DFT results

Crystal  Case  Method  Remark  Free-surface segregation energy E_seg^FS (solute on the TaN fracture surface, referenced to a substitutional site in bulk CoSi2, negative if bound) [eV]
S substituting for Co at the coincidence interface of Si-terminated CoSi2(111) with Ta-terminated WC-type TaN(0001)  one solute atom per 0.86 nm², matched at 7:12 surface cells, rotated by 10.9°, TaN strained by -2.2% and -2.2%  DFT (r2SCAN)  not checked against measurements; an idealized interface, with no sites tried inside the TaN; the conductor would break within itself first  -4.36